DFT results

We ran r²SCAN+rVV10 on a free-standing (111) film of 5 cation layers cut from polar orthorhombic (Pca21) HfO2 (polar axis c, with 6 H2O taken up on each face per 45 Å² cell) (remark: not checked against measurements) and found that its avg. OH–cation bond length (CN 2, negative polar face) is 2.13 angstrom, its average QTAIM charge of OH with 2 cation neighbors at the surface with negative polarization charge is -0.68 e, its mean Bader charge of H2O bound to no cations (at the polarization's negative face) is 0.00 e, its ⟨d(M–H2O)⟩ for H2O bound to 1 cation on the P− face is 2.21 angstrom and its mean atoms-in-molecules (AIM) charge of H2O linked to 1 cation on the negatively poled face is 0.01 e.
When the removal of one surface atom as SiH2(g) on H-terminated Si(111) (one H per top Si atom) with 1.7 H per nm² additionally adsorbed (1.15 nm² cell) is calculated with RPBE//r²SCAN+rVV10 (remark: not checked against measurements; a rebuilt layer, which a real surface needn't reach; an upper bound), the lowest removal energy found among the sites, with any ligands supplied by the surface is 3.81 eV.
When the reaction cyclo[C(CH2CH3)(SiH)CHCHCHCH]* → (EtCp)* + SiH* on Ru/Si-terminated CsCl-type RuSi(110) is calculated with optB88-vdW//rev-vdW-DF2 (remark: the same calculation in rev-vdW-DF2 missed its lab check), the energy barrier for the surface reaction from the adsorbed initial state is 0.64 eV.
We ran r²SCAN on a W interstitial in B-ditantalum pentoxide [C2/c] and found that its r_min(W–O), charge state q = +6 is 1.83 angstrom, its r_min(W–O), charge state q = +5 is 1.83 angstrom, its r_min(W–O), charge state q = +2 is 1.98 angstrom, its r_min(W–O), charge state q = +1 is 2.03 angstrom and its r_min(W–O), charge state q = 0 is 2.06 angstrom.
When a Cl atom (bonded to Zr of the surface; accepting 2 H bonds from O) of reacted SiMe3Cl (split into C3H9Si (on O) and Cl (on Zr)) on hydroxylated (-111) surface of monoclinic ZrO2 with 4.5 bridging OH groups per nm² (coverage 0.75 per nm²) is calculated with HSE06 ΔSCF on r²SCAN+rVV10 geometries (remark: not checked against measurements; other products may be lower), the Cl 2p3/2 binding energy minus that of Cl bonded to Si in gaseous SiMe3Cl is -2.69 eV.
When the reaction La* + Cl* + CH4(g) → La(CH3)* + HCl(g) at a top La atom (originally bonded to 8 Cl) on LaCl3(10-10) (1.96 nm² cell) is calculated with ωB97M-V//r²SCAN+rVV10 (remark: not checked against measurements), the ΔE_uptake of the ligand is 2.94 eV.
We ran HSE06 on an O vacancy in a stack of amorphous Al2O3 sandwiched between TiN(001) electrodes (7.1 Å from the electrode's outer plane at interface 1, in the amorphous Al2O3, at a site bonded to 3 Al, 8.6×10¹³ per cm²) (remark: one site in one model; another charge is nearly as low) and found that its defect charge state q at the Fermi level of the electrode is 0.00 e, its number of electrons transferred from the defect to the electrode (Bader) is -0.08 and its d_min(Al–Al) across the vacancy is 3.16 angstrom.
We ran PBEsol on a single Cu adatom on Mg-substituted Ru(0001) (Mg in 1/4 of the top layer) (remark: the added element's arrangement is assumed) and found that its d(ad–Ru), shortest, most stable site is 2.50 angstrom, its zad − z_top(clean) at the lowest-energy site is 1.32 angstrom, its Bader charge at the preferred adsorption site is -0.12 e and its magnitude of the adatom's Hirshfeld magnetic moment (spin only) at the lowest-energy site is 0.00 μB.
When Zn grain boundary diffusion along the Σ9 (221)[1-10] symmetric tilt boundary in fcc Cu is calculated with r²SCAN (remark: this method missed its lab check), the segregation energy from the energetically most favorable site in bulk copper (negative if exothermic) is -0.05 eV.
We ran r²SCAN+rVV10 on the polar Pca2₁ phase of ZrO2 with 6.25 cat.% Ti ((111) film at +2% biaxial strain, one quasi-random Zr30Ti2O64 cell, uniform polarization reversal through the tetragonal structure) (remark: not checked against measurements) and found that its polarization switching barrier is 32.2 meV per formula unit, its E_reversed − E_initial (dopants fixed in place) is 8.6 meV per formula unit, its ½ΔP on switching, c-axis component is 44.7 μC cm⁻² and its OOP spontaneous polarization is 25.5 μC cm⁻².
We ran RPBE//rev-vdW-DF2 on the reaction CH2NH* → CH2* + NH* on Ni(111) (remark: not checked against measurements) and found that its reaction energy for separately adsorbed reactants and products is -0.40 eV.
We ran r²SCAN+rVV10 on Hf(NMe2)4 adsorbed on AlN(0001), with NH2 on three in four of the top Al atoms and NH3 on the rest (coverage 1.00 per nm², intact) (remark: the slab has an unscreened polarization field) and found that its closest nonbonded H···H contact between adsorbate and surface is 2.08 angstrom and its largest change in C-H bond length on adsorption is 0.011 angstrom.
When one excess Ga atom in hydrogenated a-SiN at 20 at.% H (mean over cells' lowest sites) is calculated with PBEsol on r²SCAN geometries (remark: not checked against measurements; the glass is a bond-switching model; the guest binds to a flaw of the glass in some cells), the (+/3+) CTL above the VBM is 0.21 eV and the (0/+) CTL above the VBM is 2.38 eV.
When a surface Ti atom (bonded to 8 Si, and to O of the adsorbate; level with the adsorbate-free surface's top heavy atom; one of 2 alike) beside intact adsorbed HCOOH on clean (001)-oriented C54 TiSi2 surface (coverage 0.64 per nm²) is calculated with RPBE ΔSCF on r²SCAN+rVV10 geometries (remark: its lab check passed, but had no case like this; the thin slab distorts; the surface is metastable, as it has a lower form; its calibration, in a metal, may not carry over), the binding energy Eb of the titanium 2p3/2 level with respect to the Fermi energy after calibration to one experimental line is 453.90 eV.
When the unimolecular decomposition of SnOF(g) to SnF(g) and O(g) is calculated with B2GP-PLYP-D3(BJ)//ωB97X-D3(BJ) (remark: not checked against measurements), the D_0 is 3.36 eV.
We ran harmonic transition-state theory on RPBE//rev-vdW-DF2 on the bond-breaking step that turns adsorbed AlF2I into adsorbed AlFI plus fluorine adatom on Al/Ni-terminated NiAl(110) and found that its lg(k_rev/s⁻¹) at 300 °C, site-normalised, unit coverages is 12.0 and its log10 of the reactive sticking probability at 300 °C is -0.5.